Simulation summary

## Ca3 Cd8 (Immm, orthorhombic)
r2SCAN results
volume: 25 Å³/atom

## Ba2 Ho1 In1 Se5 (Cmc2₁, orthorhombic)
HSE06 results
remark: 4f levels left out
calculated Eg (direct): 2.05 eV
calculated band gap in the presence of spin-orbit coupling: 1.95 eV

## Cd1 Cu1 Ge1 Li1 S2 Se2 (Pmn2₁, orthorhombic)
r²SCAN+rVV10 results
volume: 22 Å³/atom

## Al1 B3 Sn1 Ti3 (P6̄m2, hexagonal)
r2SCAN results
G: 125 GPa
modulus of elasticity in tension: 293 GPa

## Ca2 O7 Sn2 Zn1 (Cmc2₁, orthorhombic)
r²SCAN+rVV10 results
G: 68 GPa
modulus of elasticity in tension: 177 GPa

## La2 Ru2 Sn1 Te1 Zr3(001) surface (P4/nmm, tetragonal)
r2SCAN results
surface energy per unit area: 0.4 J m-2

## La3 O24 Ru4 Sr5 Ta4 (P1, triclinic)
r2SCAN results
mass density: 7.72 g/cm3
energy relative to competing phases: 74 meV atom⁻¹
cohesive energy per atom: 6.49 eV per atom
density of states at the Fermi level: 0.23 per eV per atom

## Al2 Ca2 Ge2 Te1 (P6₃/mmc, hexagonal)
r2SCAN results
compression modulus: 56 GPa

## In1 Se2 Tl1 (R3̄m, rhombohedral)
r2SCAN results
electronic part of the relative permittivity at the r²SCAN level: 11.00

## Cu1 Sc1 Sn1 (F4̄3m, cubic)
r2SCAN results
average energy of a set of vacancies: 2.01 eV

## CaLaHgAuO4 (P2/m)
r2SCAN results
mass density: 7.27 g/cm3
energy relative to competing phases: 23 meV atom⁻¹
cohesive energy per atom: 4.81 eV per atom

## Bi1 Cs1 Li2 (P6₃/mmc, hexagonal)
r²SCAN+rVV10 results
formation enthalpy: -0.6 eV per atom